Within vdW-DF2, V4C3 (Cmmm) is found to have a DOS within ~0.2 eV of EF of 0.611 states/eV per atom.
Sn3S2Se4 (Cm) (+1.5% biaxial strain in the (001) plane, other dimensions held) was studied in r2SCAN+D3(BJ), where its E_strain equals 3.117 meV atom⁻¹ and its mean in-plane normal stress in the tension-positive convention equals 1.260 GPa.
Within r²SCAN, ordered In₀.₅Al₀.₅P₀.₇₅As₀.₂₅ (P-4m2, tetragonal) (+3% uniaxial strain along [110]) is found to have a computed smallest valence-to-conduction band gap at the same k-point of 1.453 eV.
Zn₄Au₄InMgBa₂ (C2/m, monoclinic) was studied in r2SCAN+rVV10, where its heat of formation equals -0.49 eV atom⁻¹.
cadmium stannate (Pbam, orthorhombic) (+2.4% biaxial strain in the (100) plane) was studied in GW (G0W0 from r2SCAN), where its computed energy gap equals 1.57 eV.
Within r²SCAN, GaAlP2 (R-3m) (+3% biaxial strain in the (0001) plane, other dimensions held) is found to have an E_strain of 21.47 meV atom⁻¹ and a mean in-plane normal stress in the tension-positive convention of 5.270 GPa.
Within GGA-PBEsol, Ga₂NiZr₆ (P-62m, hexagonal) is found to have a DOS within ~0.4 eV of EF of 1.061 states/eV per atom and a maximum zone-centre phonon frequency ω_max of the modelled cell of 221.1 1/cm.
Rh₄TiScGe₄ (Cmmm, orthorhombic) was studied in TM, where its computed energy gap equals 0.00 eV.
Within r2SCAN+rVV10, Hf₂ZrS₂Se₄ (P-3m1, trigonal) is found to have a lowest q = 0 optical phonon frequency ν_opt (minus sign if imaginary) of 19.25 1/cm.
Within GGA-PBEsol, stannite-type ZnCu₂SiTe₄ (+1.5% uniaxial strain along [110]) is found to have an E_strain of 1.262 meV atom⁻¹ and a uniaxial tensile stress (negative in compression) of 1.034 GPa.
AgPd₂Hf (P4/mmm, tetragonal) was studied in TM, where its atomic volume equals 16.4 Å³ per atom.
Within GGA-PBEsol, BiFr₄AsP₄ (Fmm2, orthorhombic) (remark: doubtful: the cell and its end members may not have kept one structure) is found to have an enthalpy of mixing ΔH_mix from the Fmmm end members Fr₂AsP₂ and Fr₂BiP₂ of 2.480 meV atom⁻¹.